DFT results

1. VRb6Cs2O6 (space group P6_3cm): PBE+U formation energy per atom -1.61 eV atom⁻¹